tetragonal LaCoSi₃ (I4mm, #107) was studied in LAK, where its near-Fermi-level density of states (DOS, window half-width ≈ 0.2 eV) equals 0.362 states/eV per atom.